{"formula": "β-Si3N4 (0001) facet functionalized with NH2 at 6.0/nm² and NH at 6.0/nm²", "case": "C atom (in C6H18N3Ti; bonded to 3 H and N; one of 6 alike) of the adsorbed product of the step N-H* + Ti(NMe2)4 → N-Ti(NMe2)3* + HNMe2, adsorbed at a surface density of 0.67 × 10¹⁴ per cm²", "xc": "r2SCAN ΔSCF on r2SCAN+rVV10 geometries", "remark": "not checked against measurements; the product may have lower forms", "C 1s core-electron binding energy shift ΔCEBE relative to C with 3 H and N as bonded neighbours in Ti(NMe2)4 vapour [eV]": -0.95, "initial-state part of the C 1s shift (relative to C bonded to 3 H and N in gaseous Ti(NMe2)4) [eV]": -0.16, "final-state (screening) part of the C 1s shift (relative to C bonded to 3 H and N in gaseous Ti(NMe2)4) [eV]": -0.79}
{"formula": "Si(100)-(2×1), with one OH and one H on each dimer, and every OH on the same side of the row", "case": "C atom (in C6H19N3Sn; bonded to 3 H and N; one of 6 alike) of reacted Sn(NMe2)4 (split into C6H19N3Sn (with H from the slab, on Si) and C2H6N (on Si)), coverage 0.85 per nm²", "xc": "r2SCAN ΔSCF on r2SCAN+rVV10 geometries", "remark": "not checked against measurements; other products may be lower", "ΔEB(C 1s) vs. gas-phase Sn[N(CH3)2]4 (C bonded to 3 H and N) [eV]": -0.44, "ΔBE_initial(C 1s) vs. C bonded to 3 H and N in Sn(NMe2)4(g) [eV]": 0.96, "final-state (screening) part of the C 1s shift (relative to C bonded to 3 H and N in gaseous Sn(NMe2)4) [eV]": -1.40}
{"formula": "a-SiO2 with OH coverage of 4.1 nm⁻²", "case": "C atom (in C5H13O2Si; bonded to 3 H and O; one of 2 alike) of the adsorbed product of the step O-H* + Si(nPr)(OMe)3 → O-Si(nPr)(OMe)2* + MeOH, adsorbed at a surface density of 0.69 × 10¹⁴ per cm²", "xc": "PBEsol ΔSCF on r2SCAN+rVV10 geometries", "remark": "not checked against measurements; one small patch, and a learned potential made the glass; the surface is metastable, as it has a lower form; the product may have lower forms", "core-level C 1s binding-energy shift (relative to C bonded to 3 H and O in gaseous Si(nPr)(OMe)3) [eV]": 0.19}
{"formula": "TiN(111) with a mixed O/OH termination (O:OH = 2:1) filling all sites of the next N layer", "case": "C atom (bonded to H and 2 C; one of 5 alike) of intact adsorbed benzaldehyde, adsorbed at a surface density of 1.08 × 10¹⁴ per cm²", "xc": "r2SCAN ΔSCF on r2SCAN+rVV10 geometries", "remark": "not checked against measurements; an idealized termination; a bond of the surface opens", "core-level C 1s binding-energy shift (relative to C bonded to H and 2 C in gaseous benzaldehyde, 1.38 and 1.40 Å from its heavy neighbours, after adding the adsorbate-free surface's work function) [eV]": -2.72, "initial-state part of the C 1s shift (relative to C bonded to H and 2 C in gaseous benzaldehyde, 1.38 and 1.40 Å from its heavy neighbours, after adding the adsorbate-free surface's work function) [eV]": -1.02, "final-state (screening) part of the C 1s shift (relative to C bonded to H and 2 C in gaseous benzaldehyde, 1.38 and 1.40 Å from its heavy neighbours, after adding the adsorbate-free surface's work function) [eV]": -1.70}